First-principles data

When K2Sn2Se5O [P1] is calculated with MACE-MPA-0 (machine-learned potential), the frequency of the lowest Γ-point optical mode (negative values denote imaginary frequencies) is 37.15 cm-1.